First-principles data

| Formula | Symmetry | System | Functional | Remark | Result |
|---|---|---|---|---|---|
| monoclinic HfO2 | P21/c | Si on Hf's site next to Si on Hf's site, charge -2, C1 symmetry, local vibrational mode: the 2nd highest of 2, mainly a stretch of O-Si | RPBE at r2SCAN's lattice | its lab check passed, but had no case like this; may lie within the host's longitudinal optical band | wave number within the harmonic approximation 807 cm-1 |
| OH-terminated amorphous SiO<sub>2</sub> (4.1 OH nm⁻²) | - | band of the scissor of CH2 bonded to C and N (mixed with the antisymmetric deformation of CH3 bonded to N; the higher in wavenumber of 2 such; 2 modes per cell) at the reacting site after the step O-H* + Hf(NEtMe)4 → O-Hf(NEtMe)3* + HNEtMe, 1.5 nm² surface cell | rev-vdW-DF2 | such values missed their lab check in r2SCAN+rVV10; one small patch, and a learned potential made the glass; the product may have lower forms | intensity-weighted mean harmonic frequency 1462 cm-1 |
| wurtzite GaN | - | point defect N<sub>Ga</sub>, charge +2, Cs symmetry, local vibrational mode: the 2nd highest of 7 | r2SCAN | - | wave number within the harmonic approximation 920 cm-1; harmonic LVM frequency (defect nitrogen as ¹⁵N instead of ¹⁴N) 900 cm-1; harmonic frequency with ¹⁵N substituted for ¹⁴N at an N site 1.30 Å from the defect N atom 915 cm-1 |
| 4H-SiC(000-1) surface with each topmost C atom terminated by one H | - | band of the C-H stretch of CH bonded to three Si (12 modes per cell), 1.0 nm² surface cell | PBEsol | - | intensity-weighted mean harmonic frequency 2941 cm-1 |
| HfZrO<sub>4</sub> | Pc | point defect N<sub>O</sub>, polar orthorhombic phase, Hf and Zr in alternate (001) planes, charge +3, at a 3-fold site of O, C1 symmetry, local vibrational mode: the 2nd highest of 2, mainly a stretch of O-N | r2SCAN | its lab check passed, but had no case like this; the structure may be metastable in r2SCAN; may lie within the host's longitudinal optical band | wave number within the harmonic approximation 815 cm-1; harmonic LVM frequency (defect nitrogen as ¹⁵N instead of ¹⁴N) 799 cm-1; ¹⁸O-labelled mode wavenumber in the harmonic approximation (label replacing one ¹⁶O at 1.46 Å from the N of the defect) 803 cm-1 |
| Si(001)-2×1 surface without adsorbates | - | band of the antisymmetric deformation of SiH3 bonded to Si (mixed with the scissor of SiH2 bonded to C and Si; 2 modes per cell) at the reacting site after the step Si2H6(g) → Si2H5* + H* (at the two atoms of one dimer (bare Si and bare C)), 2.4 nm² surface cell | rev-vdW-DF2 | the product may have lower forms | intensity-weighted mean harmonic frequency 889 cm-1 |
| hydroxylated α-Al2O3(0001), with 15.3 bridging OH per nm² | - | band of the Mo-Cl stretch of Cl bonded to Mo (2 modes per cell) at the reacting site after the step O-H* + MoCl5 → O-MoCl4* + HCl, 1.4 nm² cell | PBEsol | such values missed their lab check in r2SCAN+rVV10; the product may have lower forms; less sure, as it couples to atoms that were held | intensity-weighted mean harmonic frequency 346 cm-1 |
| a-Si<sub>3</sub>N<sub>4</sub> surface model with NH<sub>2</sub> and NH terminations (areal densities of 4.3 and 4.3 nm⁻², respectively) | - | band of the N-H stretch of weakly hydrogen-bonded NH bonded to two Si (one mode per cell), 1.2 nm² surface cell | r2SCAN+rVV10 | such values missed their lab check in r2SCAN+rVV10; one small patch, and a learned potential made the glass | wave number (harmonic) 3463 cm-1; harmonic freq. (deuterated, H → D) 2534 cm-1 |
| tungstenite (WS<sub>2</sub>) | P6<sub>3</sub>/mmc | H<sub>i</sub>-H<sub>i</sub> associate, 2H polytype, at the measured lattice, charge 0, C2h symmetry, local vibrational mode: the highest of 5, mainly a stretch of H-H | RPBE | - | wave number within the harmonic approximation 4066 cm-1 |
| gaseous GaCl(OH)⁻ | - | singlet, anion of: chloro(hydroxo)gallium | ωB97X-D3(BJ) | - | harmonic vibrational frequency of mode 1 of 6 (ascending order) 174 cm-1; harmonic vibrational frequency of mode 2 of 6 (ascending order) 219 cm-1; harmonic vibrational frequency of mode 3 of 6 (ascending order) 449 cm-1; harmonic vibrational frequency of mode 4 of 6 (ascending order) 546 cm-1; harmonic vibrational frequency of mode 5 of 6 (ascending order) 772 cm-1; harmonic vibrational frequency of mode 6 of 6 (ascending order) 3862 cm-1 |
| otherwise H-covered Ge(001)-2×1, with its top layer of Si | - | band of the bend of H bonded to two Si (mixed with the bend of SiH bonded to two Ge; the higher in wavenumber of 2 such; one mode per cell) at the reacting site after the step Cl* + H* → HCl(g) (with both atoms from the first of two neighbouring top atoms that aren't dimerised (SiH-Cl and SiH-H); each site atom also has an outer H), 2.6 nm² surface cell | rev-vdW-DF2 | the product may have lower forms | wave number (harmonic) 738 cm-1 |
| hydroxylated monoclinic ZrO<sub>2</sub>(-111) slab carrying 2.3 terminal OH groups, 2.3 bridging OH groups and 2.3 H<sub>2</sub>O molecules per square nanometer | - | band of the O-H stretch of OH bonded to Zr (3 modes per cell), 1.3 nm² surface cell | PBEsol | such values missed their lab check in r2SCAN+rVV10 | intensity-weighted mean harmonic frequency 3687 cm-1 |
| gaseous MoClBr⁻ | - | sextet, anion of: bromochloromolybdenum | ωB97X-D3(BJ) | - | harmonic vibrational frequency of mode 1 of 4 (ascending order) 56 cm-1; harmonic vibrational frequency of mode 2 of 4 (ascending order) 58 cm-1; harmonic vibrational frequency of mode 3 of 4 (ascending order) 204 cm-1; harmonic vibrational frequency of mode 4 of 4 (ascending order) 306 cm-1 |
| C | Fd-3m | As on C's site next to interstitial C, charge 0, Cs symmetry, local vibrational mode: the 2nd highest of 4 found about its light atoms, mostly of atoms other than the defect's C | r2SCAN | the defect's name may not fit its relaxed structure; the defect has a further local mode, which wasn't calculated | wave number within the harmonic approximation 1634 cm-1; harmonic wavenumber ν̃ with the defect's carbon-12 atom replaced by carbon-13 1629 cm-1; wavenumber ν̃ in the harmonic approximation (C-13 replacing one C-12 atom 1.33 Å away from the defect's C) 1601 cm-1 |
| gaseous NCl3⁻ | - | doublet, much stretched, anion of: nitrogen trichloride | ωB97X-D3(BJ) | - | harmonic vibrational frequency of mode 1 of 6 (ascending order) 86 cm-1; harmonic vibrational frequency of mode 2 of 6 (ascending order) 105 cm-1; harmonic vibrational frequency of mode 3 of 6 (ascending order) 164 cm-1; harmonic vibrational frequency of mode 4 of 6 (ascending order) 325 cm-1; harmonic vibrational frequency of mode 5 of 6 (ascending order) 659 cm-1; harmonic vibrational frequency of mode 6 of 6 (ascending order) 713 cm-1 |
| gaseous PClBr2⁺ | - | doublet, cation of: dibromochlorophosphine | ωB97X-D3(BJ) | - | harmonic vibrational frequency of mode 1 of 6 (ascending order) 128 cm-1; harmonic vibrational frequency of mode 2 of 6 (ascending order) 158 cm-1; harmonic vibrational frequency of mode 3 of 6 (ascending order) 218 cm-1; harmonic vibrational frequency of mode 4 of 6 (ascending order) 397 cm-1; harmonic vibrational frequency of mode 5 of 6 (ascending order) 548 cm-1; harmonic vibrational frequency of mode 6 of 6 (ascending order) 646 cm-1 |